First-principles data

* a Ga dangling bond (backed by three As) near the interface of Al2O3 on In0.5Ga0.5As(110), 0.8 Å into the In0.5Ga0.5As from interface 2, the lower (110) face of In0.5Ga0.5As against Al2O3, total charge +1, reaction: Ga-H + H on an anion → bare Ga + H2: r²SCAN (remark: one path at one site in one model; an end point may not be fully relaxed; the path dips below its start; only H's modes are counted; not checked against measurements) ΔZPE of the forward barrier for H -0.149 eV, forward-barrier shift from zero-point motion with deuterium -0.106 eV, zero-point energy correction to the reverse barrier for hydrogen -0.026 eV, ΔZPE‡_rev (D) -0.018 eV, zero-point energy correction to the reaction energy, with hydrogen -0.123 eV, ZPE correction to ΔE_rxn with D in place of H -0.087 eV
* oxygen vacancy (V_O) close to the interface of SnO(001) with amorphous Al₂O₃, 7.6 Å into the SnO from interface 1, total charge 0, reaction: the O vacancy + H2 → 2 H on its cations: r²SCAN+rVV10 (remark: one path at one site in one model; only H's modes are counted, with one too many at the saddle; not checked against measurements) ΔZPE of the forward barrier for H -0.028 eV, forward-barrier shift from zero-point motion with deuterium -0.020 eV, zero-point energy correction to the reverse barrier for hydrogen 0.059 eV, ΔZPE‡_rev (D) 0.042 eV, zero-point energy correction to the reaction energy, with hydrogen -0.087 eV, ZPE correction to ΔE_rxn with D in place of H -0.062 eV
* a Si dangling bond (backed by two Si and one O) near the interface of HfSiO4 on Si(001), 0.7 Å into the Si from interface 1, the upper (001) face of Si against HfSiO4, total charge -1, reaction: Si-H + H in a bond of the channel → bare Si + H2: r²SCAN (remark: one path at one site in one model; the bonds that change differ from those named; the H2 is bound to the site; the reactants have a lower arrangement; only H's modes are counted, with one too many at the saddle; the same calculation in HSE06 missed its lab check) ΔZPE of the forward barrier for H -0.100 eV, forward-barrier shift from zero-point motion with deuterium -0.070 eV, zero-point energy correction to the reverse barrier for hydrogen -0.073 eV, ΔZPE‡_rev (D) -0.052 eV, zero-point energy correction to the reaction energy, with hydrogen -0.026 eV, ZPE correction to ΔE_rxn with D in place of H -0.018 eV
* a C dangling bond (backed by three Si) near the interface of SiO2 on the polar faces of 4H-SiC, 0.8 Å into the 4H-SiC from interface 2, the C face, (000-1), of 4H-SiC against SiO2, total charge +1, reaction: C-H → bare C + H in a nearby bond: r²SCAN (remark: one path at one site in one model; the products have a lower arrangement; only H's modes are counted; the same calculation in HSE06 missed its lab check) ΔZPE of the forward barrier for H -0.138 eV, forward-barrier shift from zero-point motion with deuterium -0.098 eV, zero-point energy correction to the reverse barrier for hydrogen -0.141 eV, ΔZPE‡_rev (D) -0.100 eV, zero-point energy correction to the reaction energy, with hydrogen 0.003 eV, ZPE correction to ΔE_rxn with D in place of H 0.002 eV
* near-interface Si dangling bond with three Si back-bonds at SiO₂/Si(001), 0.7 Å into the Si from interface 2, total charge -1, reaction: Si-H + H in a bond of the channel → bare Si + H2: r²SCAN (remark: one path at one site in one model; the bonds that change differ from those named; only H's modes are counted, with one too many at the saddle; the same calculation in HSE06 missed its lab check) ΔZPE of the forward barrier for H -0.097 eV, forward-barrier shift from zero-point motion with deuterium -0.068 eV, zero-point energy correction to the reverse barrier for hydrogen 0.004 eV, ΔZPE‡_rev (D) 0.003 eV, zero-point energy correction to the reaction energy, with hydrogen -0.101 eV, ZPE correction to ΔE_rxn with D in place of H -0.071 eV
* an O vacancy near the interface of amorphous HfO2 on amorphous SiO2 (model 2), 1.2 Å into the amorphous SiO2 from interface 1, total charge 0, reaction: Si-Si + HF → Si-F + H-Si: r²SCAN (remark: one path at one site in one model; an end point may not be fully relaxed; may include a change elsewhere in the stack; the reactants have a lower arrangement; the products have a lower arrangement; only H's modes are counted; not checked against measurements) ΔZPE of the forward barrier for H -0.140 eV, forward-barrier shift from zero-point motion with deuterium -0.099 eV, zero-point energy correction to the reverse barrier for hydrogen -0.107 eV, ΔZPE‡_rev (D) -0.076 eV, zero-point energy correction to the reaction energy, with hydrogen -0.033 eV, ZPE correction to ΔE_rxn with D in place of H -0.023 eV